First-principles data

Task: estimate the DFT-LDA result for InGa5As6 (indium gallium arsenide) (P31m) ([11-20] axis strained by +3%, remaining dimensions unchanged).
Answer: theoretical bandgap energy 0.00 eV

Q: What does PET-OMat-S (machine-learned potential) give for Cd3Zn2Te5 (cadmium zinc telluride) (R3m) (-1.5% axial strain in the [11-20] direction) (remark: without LO-TO splitting)?
A: The maximum zone-center phonon frequency (no LO-TO splitting) is 177 1/cm.